| Crystal | Symmetry | Case | Method | ΔH$_{sol}$(Mo) [eV] | Solution energy of Mo at the solubility limit [eV] | Misfit volume of Mo [Å3] |
|---|---|---|---|---|---|---|
| γ-Nb4N3 | I4/mmm | dilute Mo solute | r2SCAN meta-GGA | 0.68 | 0.69 | -2.0 |
| Ti$_{6}$C$_{5}$ | C2/m, No. 12 | dilute Mo impurity | r2SCAN meta-GGA | 0.07 | 0.07 | -0.4 |
| Ti$_{2}$Si | I4/mcm, No. 140 | dilute Mo impurity | r2SCAN meta-GGA | 0.20 | 0.44 | -2.6 |
| ScTi$_{3}$N$_{4}$ | Cmmm, No. 65 | dilute Mo impurity | r2SCAN meta-GGA | 0.10 | 0.17 | 0.9 |
| TiTa$_{3}$C$_{4}$ | Pm$\bar{3}$m, No. 221 | dilute Mo impurity | r2SCAN meta-GGA | 0.22 | 0.54 | 0.2 |
| Ni7PdSi8 | P-1 | dilute Mo solute | r2SCAN meta-GGA | 0.21 | 1.41 | 1.6 |
| Hf$_{3}$ZrN | Cm, No. 8 | dilute Mo impurity | r2SCAN meta-GGA | 1.13 | 1.36 | -8.3 |
| rock-salt HfN | Fm-3m | dilute Mo solute | r2SCAN meta-GGA | 1.55 | 1.82 | -2.1 |